DFT results

| Compound | Space group | System | Theory | Shortest B-N distance [Å] | Distance of B from the nearest ideal N site (a vacated one) [Å] |
|---|---|---|---|---|---|
| tantalum nitride | P-62m | diffusion of interstitial B, B on a N site with the N atom pushed out at rest, highest saddle for 3D diffusion, B coordinated by 1 N, host N displaced from lattice sites | r2SCAN | 1.33 | 0.77 |